DFT results

TiW6 [R-3m] | r2SCAN+D3(BJ)-ATM | calculated band gap 0.00 eV